DFT results

compound  symmetry  case  functional  remark  highest optical phonon frequency at Γ [cm^-1]
Ti2CO2  I-4m2  at 3 GPa  DFT (PBEsol)  without LO-TO splitting  725